DFT results

Formula & Symmetry & Case & Functional & Remark & Result \\
\hline
VAgSrO$_4$ & P2$_1$/m, #11 & neutral vanadium-on-strontium antisite, 28-atom cell, μ$_i$ = μ$_i$(pure element) & DFT-HSE06 & doubtful: it includes the strain energy of another functional's geometry & ΔE$_f$ 2.9 eV \\
Mg2V2O7 & P-1 & As substituting for O (site 2 of 7), 7.14% As & DFT-r2SCAN & - & cell parameter a 4.854 angstrom; lattice parameter b 5.548 angstrom; c 11.41 angstrom; average nearest-neighbor distance at the doped site 1.906 angstrom; change in cell volume per atom 9.365 % \\
Hg$_2$Cd$_2$SSe$_3$ & P3m1, #156 & (11$\bar{2}$0) facet, 10.7 Å thin film & DFT (LDA) & doubtful: it includes the strain energy of another functional's geometry & surface energy per unit area 0.4 J m-2 \\
Bi4SSe5 & Cm & - & rev-vdW-DF2 & - & calculated band-gap energy 0.3 eV \\
CoNbSi & P4/nmm, #129 & In$_\text{Si}$, 1 of 8 replaced & DFT-PBEsol & - & ΔE$_{sub}$ 3.3 eV \\
La$_3$GeS$_2$ & Immm, #71 & (0 1 0) facet, 8.9 Å thin film & DFT-HSE06 & - & calculated band-gap energy 0.0 eV \\
PtHf$_3$Se$_8$ & C2/m, #12 & - & PET-OMAD-S+D3(BJ) (machine-learned potential) & - & G$_H$ 23.57 GPa; Young's modulus E in the Hill approximation 59.34 GPa; isotropic Poisson ratio (VRH) 0.259 \\
HgRhIr$_2$La$_2$ & C2/m, #12 & - & PET-MAD-S 1.6 (machine-learned potential) & - & bulk modulus B$_0$ 128 GPa \\
Mn3Ga4 & R-3m & (10-11) surface, 3.5 Å film & DFT-HSE06 & - & max. atomic spin moment m$_s$ 4.250 μB \\
La4Ag3Cu & P4/mmm & (110) surface, 5.2 Å film & DFT (LDA) & - & density of electronic states g(E) within roughly 0.2 eV on either side of the Fermi level 1.590 states/eV per atom \\
AlBiO$_3$ & Pcca, #54 & (0 0 1) facet, 4.9 Å thin film & WC & - & calculated band-gap energy 2.1 eV \\
CuSrGe$_2$ & P2$_1$/m, #11 & - & DFT-PBEsol & - & cell parameter a 4.412 angstrom; lattice parameter b 4.120 angstrom; c 9.130 angstrom; density ρ 6.114 g/cc; mean nearest-neighbour (NN) spacing 2.631 angstrom; average nearest-neighbor distance around Ge (CN = 3) 2.481 angstrom \\